Calculated properties

Formula & Symmetry & Case & Theory & Remark & Result & observed \\
\hline
BS & P-3m1 & - & mBEEF & doubtful: it includes the strain energy of another functional's geometry & energy relative to the R3m structure -7.02 meV/atom & - \\
Ti2ZnN & R-3m & - & PET-OMat-S (machine-learned potential) & - & bulk modulus 124 GPa & - \\
PtRh & P4/mmm & - & HSE06 hybrid DFT & - & calculated band gap 0.00 eV & - \\
Nb$_4$VCrMn$_6$ & I4/mmm & - & WC & doubtful: it includes the strain energy of another functional's geometry & energy of mixing from Nb2VMn3 and Nb2CrMn3 in the P4/mmm structure -1.597 meV/atom & - \\
Ag2ZnGeS4 & Pc & - & r2SCAN meta-GGA & - & density 4.645 g/cm³; mean distance to the nearest neighbour 2.317 Å; lattice constant a 6.482 Å; lattice constant b 6.646 Å; lattice constant c 10.28 Å; β of the conventional cell 128.9 ° & Ag2ZnGeS4 (tetragonal): density 4.6799 g/cm³ (calculated from X-ray cell) \\
BaCd$_3$Se$_4$ & P6$_3$/mmc & in the BaCa$_3$Se$_4$ lattice & HSE06 hybrid DFT & - & calculated band gap 1.18 eV & - \\
Li$_2$BaTe$_2$ & P$\bar{3}$m1 & - & DFT-LDA & - & volume 29.1 Å³/atom & - \\
NaTaAs$_2$ & I$\bar{4}$2d & - & TASK & - & calculated band gap 1.36 eV & - \\
TaTe$_4$ & P4/mcc & uniaxial strain ∥ [001]: +0.8% & HISS+SOC & - & energy relative to the unstrained cell 0.558 meV/atom; uniaxial stress, positive in tension 0.785 GPa & - \\
Mg$_2$SeTe & R$\bar{3}$m & uniaxial strain ∥ [1$\bar{1}$00]: -0.5% & SOGGA11 & - & energy relative to the unstrained cell 0.192 meV/atom; uniaxial stress, positive in tension -0.433 GPa & - \\
ZrTa$_2$Mo & P4/mmm & - & HSE06 hybrid DFT & - & density of states within about 0.2 eV of the Fermi level 0.919 states/eV per atom; mean Fermi velocity 4.212 10⁵ m/s & - \\
Cs$_2$K$_2$OAt$_2$ & I4/mmm & - & SG4 & - & elastic constant C33 13.82 GPa; elastic constant C44 1.56 GPa; Poisson's ratio (Hill average) 0.295 & - \\